Computed values

Mg8Sb in I4/mmm, No. 139
functional: DFT (r2SCAN)
450 nm reflectance: 78 %
550 nm reflectance: 81 %
633 nm reflectance: 83 %
650 nm reflectance: 84 %

Lu3TaO7 in Pnma, No. 62
functional: r2SCAN+SOC
magnitude of the valence-band spin splitting: 0.00 meV
spin-splitting parameter α of the valence band: 0.00 eV Å
energy separation of the spin-split conduction bands: 0.00 meV
CB spin-splitting coefficient α: 0.00 eV Å

Cs2Cr(SO4)2·6H2O in P2_1/c, No. 14
functional: r2SCAN+U
hull distance: 31 meV atom⁻¹
volumetric mass density: 2.75 g/cm^3

Ca4Cu5Si3 in Cm, No. 8
functional: DFT (r2SCAN)
first-neighbor distance r(Cu–Si): 2.42 angstrom
first-neighbor distance r(Ca–Cu): 2.87 angstrom
first-neighbor distance r(Ca–Si): 2.97 angstrom